Computed values

When Os$_\text{Ru}$ in Ru$_{2}$Al$_{3}$ (I4/mmm) is calculated with optB86b-vdW on r²SCAN geometries (remark: not checked against measurements), the solution energy (against bulk Os and bulk Ru) is 0.50 eV.
We ran rev-vdW-DF2//r²SCAN+rVV10 on the etch step HBr(g) → Br (on 1 Al) + H (on 1 O) (HBr splitting its H-Br bond, starting over Al and O) on hydroxylated α-Al$_{2}$O$_{3}$(1$\bar{1}$02) slab with a terminal OH density of 4.1 nm⁻² and a bridging OH density of 4.1 nm⁻² (simulation cell of 1.22 nm²) (remark: not checked against measurements) and found that its reaction energy (from the separated reactants to the product) is -1.63 eV.